DFT results

According to PBEsol ΔSCF on r2SCAN+rVV10 geometries, a surface Ir atom (bonded to 9 Ir, and to Ta of the adsorbate; 0.1 Å above the adsorbate-free surface's top heavy atom) beside intact adsorbed TaF5 on pristine Ir(111) (coverage 0.98 per nm²) (remark: its lab check passed, but had no case like this) has an Ir 4f7/2 BE (vs. E_F, one-point calibration to experiment) of 60.28 eV and an iridium 4f7/2 core-electron binding energy shift (ΔCEBE) from the same level in the substrate of -0.52 eV.